Computed values

Q: What does r2SCAN+D4 give for HInO2 [Pmn21] (-1.2% biaxial strain parallel to (001))?
A: The energy difference ΔE with respect to the unstrained lattice is 2.491 meV/atom and the mean in-plane stress σ∥ (positive = tensile) is -3.014 GPa.

Q: What does PET-OMat-S (machine-learned potential) give for a sheet of VSnS4 (+2% uniaxial strain in its plane, at right angles to a shortest lattice vector)?
A: The energy difference ΔE with respect to the unstrained lattice is 3.018 meV/atom and the in-plane uniaxial stress (+ tensile, − compressive) is 1.298 N/m.

Q: What does PET-MAD-S 1.6 (machine-learned potential) give for Si2GeO6 [C222] (+1% biaxial strain parallel to (010))?
A: The energy difference ΔE with respect to the unstrained lattice is 1.756 meV/atom and the mean in-plane stress σ∥ (positive = tensile) is 1.864 GPa.

Q: What does WC give for ordered Sn0.25Ge0.75Se [C2/m] (-0.5% biaxial strain parallel to (001))?
A: The energy difference ΔE with respect to the unstrained lattice is 0.445 meV/atom and the mean in-plane stress σ∥ (positive = tensile) is -0.610 GPa.

Q: What does PET-OMat-S (machine-learned potential) give for Hf2ZrCN2 [P-3m1] (ε_[0001] = +1%, uniaxial)?
A: The energy difference ΔE with respect to the unstrained lattice is 1.212 meV/atom and the uniaxial stress (tension positive) is 3.192 GPa.

Task: estimate the PET-OMat-S (machine-learned potential) result for bismuth indate (BiInO3) [R32] (strained +1.5% in shear between [1-100] and [11-20]).
Answer: energy difference ΔE with respect to the unstrained lattice 0.515 meV/atom and σ_shear 0.730 GPa

Q: What does GGA-PBEsol give for In4Al2B2Sb3As5 [Amm2] (strained +2.25% in shear between [100] and [010])?
A: The energy difference ΔE with respect to the unstrained lattice is 0.792 meV/atom and the σ_shear is 0.443 GPa.

Task: estimate the GGA-PBEsol result for ordered Ga0.75Al0.25P [R3m] (strained +4.5% in shear between [1-100] and [11-20]).
Answer: energy difference ΔE with respect to the unstrained lattice 7.110 meV/atom and σ_shear 2.502 GPa